| Compound | Space group | Case | Theory | Remark | Result |
|---|---|---|---|---|---|
| the gas-phase ion-pair formation e⁻ + Cp → C5H4⁺ (SMILES [C]1C=CC=C1) + H⁻ + e⁻ | - | parent molecule: cyclopentadienyl radical | B2GP-PLYP-D3(BJ)//ωB97X-D3(BJ) | not checked against measurements | 0 K thermochemical limit for the reaction 12.70 eV |
| TaCl5 on bare NiSi(010), Miller indices referred to the Pnma cell with b as the short axis | - | 0.89 intact molecules per nm² | r2SCAN+rVV10 | the thin slab distorts; the surface is metastable, as it has a lower form; at best metastable, as a reacted form is lower in r2SCAN+rVV10 | shortest Ta-Si bond length between adsorbate and surface 3.10 Å; shortest Ta-Ni bond length between adsorbate and surface 2.56 Å; shortest Cl-Ni bond length between adsorbate and surface 2.25 Å; shortest Cl-Si bond length between adsorbate and surface 2.18 Å; largest Δd(Ta-Cl) on adsorption 0.306 Å |
| AlRu | #221 | hydrostatic tensile loading | DFT-r2SCAN | run without spin, though a magnetic state lies lower at the highest stress | ΔV/V0 at an average linear strain of 0.8% 2.4 %; ΔV/V0 at an average linear strain of 2% 6.1 %; ΔV/V0 at an average linear strain of 4% 12.5 %; ΔV/V0 at an average linear strain of 6% 19.1 %; ΔV/V0 at an average linear strain of 8% 26.0 %; ΔV/V0 at an average linear strain of 10% 33.1 % |
| O at an interstitial site in a-In2O3 | - | at a site where it rests at charge 0 as a peroxide ion, with O bonded to In at 2.20 Å, In at 2.49 Å, In at 2.58 Å, In at 2.65 Å, and O bonded to In at 2.21 Å, In at 2.27 Å, In at 2.31 Å | DFT-HSE06 | a learned potential made the glass; not checked against measurements, and a related check on crystals missed; one site in one model | transition level (0/2−) above Ev 1.88 eV |